LDA predicts that Ge5Si9 [R3m] has an average electron effective mass of 0.26 m₀.
GFN1-xTB (tight binding) predicts that an isolated sheet of ordered ZrS$_{1.25}$Se$_{0.75}$ (remark: doubtful) has an average electron effective mass of 1.26 m₀.
r2SCAN predicts that the lead silicide PbSi$_{9}$ [I$\bar{4}$] (sheared by +3.6% between the [110] and [001] axes) has an average electron effective mass of 0.32 m₀.
r2SCAN+D3(BJ)-ATM gives the zirconium platinum sulfide ZrPtS$_{4}$ [P2/c] an average electron effective mass of 1.05 m₀.
r2SCAN predicts that GeHf2O6 [C222] has an average electron effective mass of 0.62 m₀.
rev-vdW-DF2 gives ordered W$_{0.5}$Mo$_{0.5}$Se$_{0.5}$S$_{0.5}$Te [P3m1] (remark: doubtful) an average electron effective mass of 0.54 m₀.
PBEsol gives hexagonal diamond Si [P6$_{3}$/mmc] ((10$\bar{1}$0) biaxial strain, ε = -0.5%) (remark: doubtful: the gap is so narrow that the bands may be inverted) an average electron effective mass of 0.27 m₀. Experiment gives unstrained Si (phase not stated) an electron mass of 0.19 m_e (light electrons (smaller of two masses)).
PBE predicts that Ga3ScO6 [Cm] (-1.2% biaxial strain in the (001) plane) has an average electron effective mass of 0.30 m₀.
PBEsol predicts that the hafnium tin oxide HfSn$_{3}$O$_{8}$ [P$\bar{4}$2m] has an average electron effective mass of 0.23 m₀.
PBEsol gives the yttrium gallium indium nitride YGa$_{2}$InN$_{4}$ [I$\bar{4}$m2] (remark: doubtful: the gap is so narrow that the bands may be inverted) an average electron effective mass of 0.06 m₀.
LDA gives ordered Zr$_{0.5}$Ti$_{0.5}$O$_{2}$ [Cm] (uniaxial strain ∥ [010]: +1.6%, transverse dimensions constant) (remark: doubtful) an average electron effective mass of 4.15 m₀.
PBE gives Mg3CdO4 [Pm-3m] (-1.5% biaxial strain in the (111) plane) an average electron effective mass of 0.26 m₀.